With HISS, we obtain for an O vacancy with added 2 H near the interface of SiO2 on the polar faces of 4H-SiC (0.9 Å into the amorphous SiO2 from interface 1, the Si face, (0001), of 4H-SiC against SiO2) (remark: one site in one model; one charge is only metastable; the same calculation in HSE06 missed its lab check) a transition level above valence band of 4H-SiC (+1/0) of -0.07 eV.